Computed values

We ran r2SCAN molecular dynamics on the recoil ejection of GeCl from the surface of Cl-covered Si0.5Ge0.5(100)(2×1) (two Cl per dimer, one on each atom) (individual trajectory after a 7.903 eV surface-normal kick toward the vacuum on GeCl as a whole, linked to the slab by 3 Ge–Si bonds, its Ge located 2.09 Å below the uppermost atom, 1.22 nm² cell at 0 K) and found that its mag. moment on the GeCl (atomic spheres, 14.89 fs) is 0.00 μB, its mag. moment on the GeCl (atomic spheres, 30.23 fs) is 0.00 μB, its mag. moment on the GeCl (atomic spheres, 47.64 fs) is 0.00 μB, its mag. moment on the GeCl (atomic spheres, 72.06 fs) is 0.00 μB, its mag. moment on the GeCl (atomic spheres, 95.91 fs) is 0.03 μB and its mag. moment on the GeCl (atomic spheres, 127.71 fs) is 0.00 μB.